First-principles data

| compound | space group | functional | bulk modulus [GPa] |
|---|---|---|---|
| Ni$_7$Zn | Fm-3m | DFT-PBEsol | 215 |
| WAu$_3$ | Pmmn | DFT (r2SCAN) | 199 |
| SrCoAl$_2$ | Cmcm | MACE-MPA-0 (machine-learned potential) | 56 |
| LaGa$_2$Si$_2$ | P-3m1 | DFT-PBEsol | 76 |
| TiNi5 | C2/m | PET-OMat-S (machine-learned potential) | 191 |
| Al4NbC5 | I4/m | SevenNet-l3i5 (machine-learned potential) | 209 |
| ordered SnSe$_{1.25}$S$_{0.75}$ | Pm | PET-MAD-S 1.6+D3(BJ) (machine-learned potential) | 36 |
| IrGa2Al6 | P-62m | MACE-MPA-0 (machine-learned potential) | 95 |
| MgAl2PbO6 | R3 | DFT-PBEsol | 176 |
| Fe$_5$GaAl$_2$ | P4/mmm | PET-OMat-S (machine-learned potential) | 89 |
| Mn$_3$FePd$_2$Ni$_6$ | Pmm2 | MACE-MPA-0 (machine-learned potential) | 164 |
| Sb$_2$Se$_2$S | R3m | vdW-DF-cx | 44 |